First-principles data

| Compound | Symmetry | System | Functional | Result |
|---|---|---|---|---|
| Au$_{4}$BaSb$_{2}$ | R$\bar{3}$m | - | GGA-PBEsol | cell volume per atom 23.6 Å³ per atom |
| PtSSe | P3m1 | under uniaxial strain of +0.5% in the [11$\bar{2}$0] direction | r2SCAN+D3(BJ) | calculated bandgap energy 0.17 eV |